DFT results

[r2SCAN with HSE06 band edges] B₄C in No. 8, interstitial chromium atom (remark: a lower state may be missing; less sure for a partly filled d or f shell; a charge may not be stable; an unsure finite-size correction; the host's gap may be too narrow): transition level above valence band (+3/+2) = 0.24 eV, transition level below conduction band (+3/+2) = 3.56 eV